First-principles data

A sheet of MoSeTe (R3m) (1 layer) was studied in optB88-vdW (remark: doubtful), where its E_vac − E_CBM equals 3.63 eV.
ZrWS2Se2 (P3m1) was studied in GFN1-xTB (tight binding) (remark: doubtful: it relaxed to a cell whose proportions differ from the given one's by over 8%), where its DOS near E_F (about ±0.4 eV) equals 0.304 states/eV per atom.